DFT results

At the PBEsol ΔSCF on r2SCAN+rVV10 geometries level, a surface Ti atom (bonded to 8 Si, and to S of the adsorbate; level with the adsorbate-free surface's top heavy atom) beside intact adsorbed BuSH on clean C54-TiSi2(001) (coverage 0.64 per nm²) (remark: its lab check passed, but had no case like this; the thin slab distorts; the surface is metastable, as it has a lower form) shows a core-level Ti 2p3/2 binding-energy shift (relative to the substrate's own line) of 0.47 eV.

According to PBEsol ΔSCF on r2SCAN+rVV10 geometries, a surface Ti atom (bonded to 5 N, and to N of the adsorbate; 0.2 Å above the adsorbate-free surface's top heavy atom) beside the adsorbed product of the step SiMe3(NMe2) → SiMe3* + NMe2* on bare, unpassivated (100) TiN (coverage 0.86 per nm²) (remark: its lab check passed, but had no case like this; the product may have lower forms) has a core-level Ti 2p3/2 binding-energy shift (relative to the substrate's own line) of 0.35 eV.